Calculated properties

B3LYP-D4/C-PCM gives the fourth transition state in the aqueous cleavage of the Si-O bond of Si(NH2)2(OH)-OSiH3 (a cluster model of silicon oxynitride) by HF2⁻ (3 further explicit waters, etchant at 1 mol/L, associative path; at this point: Si-O breaks) a distance between the central Si and the leaving O of 2.751 angstrom and a magnitude of the imaginary frequency ν‡ of 134 cm^-1. DFT (PBEsol) gives the band of the Ge-Si stretch of SiH bonded to two Cl and Ge (mixed with the motion of the slab's own bonds; one mode per cell) at the reacting site after the step SiH2Cl2(g) → SiHCl2* + H* (at the two atoms of one dimer (bare Si and bare Ge)) on clean Si(001)-2×1 (2.4 nm² cell) (remark: not checked against measurements; the product may have lower forms) an infrared intensity I_⊥ (per cell, field perpendicular to the surface plane) of 0.0 km/mol. HSE06+D3(BJ)//r2SCAN+rVV10 gives a cluster of 4 Rh atoms on a WS2 monolayer (putative global minimum, unreacted with the surface) (remark: the same calculation in r2SCAN+rVV10 missed its lab check) a cluster binding energy per atom vs. separated adatoms on the surface (positive = bound) of 0.64 eV, a cohesive energy per atom of the adsorbed cluster, including its bonding to the surface, vs. free atoms (positive = bound) of 3.11 eV and an E_frag (2 + 2 atoms, fragments adsorbed) of 1.55 eV. optB88-vdW//rev-vdW-DF2 predicts that the reaction H2* + I* → HI* + H* on Si-terminated TiSi(210) (axes b < c < a) (remark: not checked against measurements) has a reaction energy for separately adsorbed reactants and products of 1.08 eV. r2SCAN-D4//ωB97X-D3(BJ) gives the gas-phase dissociation Mo(iPr)F5 → MoF5 + iPr (remark: not checked against measurements) a bond dissociation energy (BDE) at 0 K of 1.21 eV. r2SCAN-D4//ωB97X-D3(BJ) gives the unimolecular decomposition of RuF2(CO)(g) to RuF(CO)(g) and F(g) (remark: not checked against measurements) a bond dissociation energy (BDE) at 0 K of 4.46 eV. HISS + one-dimensional multiphonon theory with HSE06 coupling predicts that Se incorporated on the O sublattice in Ga1 In1 O4 Zn1 (P2/m) (ordered cation arrangement, at the O site with 2 Ga and 2 Zn nearest neighbours, mean distance 2.03 Å, net magnetization 1 μB in charge state +1 and 0 μB in charge state 0, metastable structure in charge state 0) (remark: one charge is never the lowest (negative U); other routes probably dominate; depends on where the coupling is taken; such values missed their lab check badly, and real capture can be far faster) has a σ_n(T = 300 K) for direct multiphonon capture of an electron at a defect of charge +1 of 5.7e-21 cm². PBE0-D3(BJ) on r2SCAN+rVV10 geometries gives the reaction Si-CH3 + HF → Si-F + CH4 of one molecule with one Si-CH3 bond in hydrogenated amorphous silicon carbonitride (SiCN:H) with 39% H (modelled as Si36N22C28H54) (at one 1.87 Å bond picked as typical, with the attacked Si bonded to 2 N and 2 C, and the leaving C to 3 H and 1 Si at angles of 107°, 111° and 115° to the bond) (remark: the glass is a bond-switching model) a calculated electronic gap of the cell at k = 0 before the gas molecule enters of 5.41 eV, a calculated Γ–Γ gap of the periodic cell at the reactant-complex geometry of 5.41 eV, a calculated Γ-point band gap of the cell at the transition state of 5.35 eV and a calculated Γ–Γ gap of the periodic cell in the product configuration of 5.43 eV. ωB97M-V/SMD//B3LYP-D4 with 12 explicit outer waters gives the aqueous equilibrium [Cu(H2O)6]²⁺ + N2H4 ⇌ [Cu(N2H4)(H2O)5]²⁺ + H2O (ligand, in any protonation state: hydrazine) (remark: this method missed its lab check; the method's mean absolute error on like measurements is 1.8 log units) a base-10 logarithm of the binding constant K at 25 °C of 5.1 and a Δ_rG° at 25 °C of -29.0 kJ/mol. RPBE//rev-vdW-DF2 predicts that CFO* dissociation to CF* + O* at the (0001) surface of ruthenium has an E_TS − E_IS, with the adsorbed reactant as initial state of 1.30 eV. DD-PBE0 on HSE06 geometries gives O incorporated on the C sublattice complexed with a vacancy on the Si sublattice in zinc-blende SiC (3C polytype, charge 0, spin 1, about C3v symmetry, nucleus: Si with 4 C at 1.83 to 1.91 Å, 1.83 Å from the atom with the most spin, mean of 3 alike) (remark: the isotropic part lacks core polarization) an isotropic ²⁹Si hyperfine parameter A_iso of 11.6 MHz and a silicon-29 dipolar hyperfine coupling constant (A∥ − A_iso)/2 of 0.09 MHz. PBE0-D3(BJ)//ωB97X-D3(BJ) gives electron-impact ion-pair formation from gas-phase ZrCl(OH)3 yielding ZrCl(OH)2⁺ and OH⁻ (remark: not checked against measurements) a thermochemical threshold E_th(0 K) of 10.51 eV. ωB97M-V/C-PCM//B3LYP-D4 predicts that aqueous Si-Ge oxidation by CH3CO3H (SiGe cluster model: SiH2(OH)-Ge(SiH3)3) (explicit solvation by 3 further H2O, 1 mol/L etchant, a pathway other than the lowest identified, oxidation proceeding in one step) (remark: this method missed its lab check; ωB97M-V's barriers for Ge and SiGe are far above those from measured etch rates) has a ΔG‡ at 25 °C (maximum rise in G from the reactants or any prior minimum) of 115.5 kJ/mol. PBEsol on HSE06 geometries gives Cr on Ga's site in β-Ga2O3 (C2/m) (charge +2, spin 1/2, on the Ga site with 4 O at a mean 1.84 Å, about Cs symmetry, nucleus: Ga with 6 O at 1.91 to 2.13 Å, 3.44 Å from the atom with the most spin, mean of 2 alike) a ⁶⁹Ga quadrupole coupling constant of 17.4 MHz and a net spin within the atom's Voronoi cell of 0.007 electrons. LAK + Boltzmann transport with a constant mean free path gives Heusler Cu2TiIn (r2SCAN-optimized geometry) (remark: the same calculation in r2SCAN missed its lab check) a 1/(e·abs(mean R_H)) at 295 K of 2.83 ×10²² cm⁻³ and a Hall mobility per nanometre of carrier mean free path (T = 295 K) of 1.78 cm2/V·s. DFT-LDA gives wurtzite GaN with compensating vacancies on 2.08% of the cation sites and compensating vacancies on 2.08% of the N sites (stress-free, Ga47N47 cell, uniform polarization reversal through the layered hexagonal structure) (remark: the same calculation in r2SCAN+rVV10 missed its lab check; real films switch at far lower fields) an intrinsic E_c from the steepest slope of the path (forward) of 40.1 MV/cm and a homogeneous-switching coercive field from the path's steepest slope, backward of 39.9 MV/cm. rev-vdW-DF2 gives the reaction Rh(cod)(Cp)* → Rh(Cp)* + cod* on Rh(111) precovered with 5.1 O per nm² (1.57 nm² cell, cod: 1,5-cyclooctadiene) (remark: this method missed its lab check on clean surfaces' barriers; DFT didn't follow the whole path; the clean surface's value is doubtful) a coverage-induced shift of the transition-state energy from its clean-surface value, both relative to the gas phase of -0.01 eV. binary-encounter-Bethe (BEB) theory on Hartree-Fock orbitals with an ωB97M-V threshold predicts that gaseous SiI4 (name: silicon tetraiodide) (remark: not checked against measurements) has an ionization rate constant K_iz for Maxwellian electrons at T_e = 2 eV of 1.2e-15 m³/s, an ionization rate constant K_iz for Maxwellian electrons at T_e = 3 eV of 8.7e-15 m³/s, an ionization rate constant K_iz for Maxwellian electrons at T_e = 5 eV of 4.9e-14 m³/s and an ionization rate constant K_iz for Maxwellian electrons at T_e = 10 eV of 2.1e-13 m³/s. transition-state theory on rev-vdW-DF2//r2SCAN+rVV10 gives the reaction Ru(acac)2(CO)2 → C12H13O6Ru* + H* (by C-H scission; Ru(acac)2(CO)2 = bis(acetylacetonato)dicarbonylruthenium) on clean (110) facet of W (surface cell area 1.48 nm², p = 10 Pa) (remark: this method missed its lab check on sticking probabilities; a lower path may exist; assumes that the H is carried off; crowded by its periodic images; the adsorbed molecule has a nearly broken bond) a log10(net TOF / s⁻¹) at 150 °C, without competing reactions of -4.7, a log10(net TOF / s⁻¹) at 250 °C, without competing reactions of -1.2, a log10(net TOF / s⁻¹) at 350 °C, without competing reactions of 1.1 and a log10(net TOF / s⁻¹) at 450 °C, without competing reactions of 2.8. r2SCAN+rVV10 in VASP gives H2S adsorbed on bare zinc-blende ZnS(110) (molecularly adsorbed at 0.82 per nm²) (remark: this method missed its lab check) an E_slab+ads − E_slab − E_ads,free of -0.85 eV. r2SCAN meta-GGA predicts that interstitial H in amorphous In-Ga-Zn-O with an In:Ga:Zn atomic ratio of 2:1:3 (charge state -1, OH group bound to Ga (1.95 Å) and In (2.15 Å) through O, H···O distance to the next O 1.63 Å) (remark: a learned potential made the glass; this method's wavenumbers just missed their lab check) has a ν_O-H (harmonic) of 2813 cm^-1, a d_O-H of 1.011 angstrom and a Bader charge on H of 0.62 e. rev-vdW-DF2 predicts that the reaction SiCl2OC(CH3)(CHC(CH3)(O))* → acac* + SiCl2* on Ni/Si-terminated NiSi(010) (axes b < a < c) (acac: acetylacetonate) (remark: the barrier may be too low, as DFT didn't follow the whole path) has an O-Si bond length in the transition state (breaking bond) of 2.66 angstrom, a magnitude of the TS imaginary frequency with the slab atoms held fixed of 10 cm^-1, a net adsorbate charge at the transition state from Bader analysis of -2.05 e and a zero-point vibrational energy correction to the forward reaction barrier of -0.03 eV. r2SCAN+rVV10+SOC predicts that Sn adatom on free-standing monolayer h-BN (remark: the conduction band edge is a weakly bound state; such values missed their lab check) has a (2+/+) thermodynamic transition level below the conduction band edge of 6.99 eV, a (+/0) thermodynamic transition level below the conduction band edge of 4.43 eV and a (0/−) thermodynamic transition level below the conduction band edge of 0.90 eV. RPBE//rev-vdW-DF2 gives the Langmuir–Hinshelwood step N(CH3)2* + NH3* → HN(CH3)2* + NH2* on Mo(321) (remark: not checked against measurements) a reaction energy for separately adsorbed reactants and products of -0.14 eV.